Simulation summary

Cl_Cu at the θ-CuAl₂(001)/TiN(001) CSL interface with Al termination of the θ-CuAl₂, areal solute density 1/0.72 nm⁻², commensurate 1:4 surface cells, θ = 0°, ε(TiN) = 0.3%, 0.3%; r²SCAN (remark: not checked against measurements; an idealized interface, with no sites tried inside the TiN); free-surface segregation energy from its most stable form, off the lattice sites beside an empty Cu site, in bulk CuAl2 (negative if bound) (solute on the CuAl2 fracture surface): -3.15 eV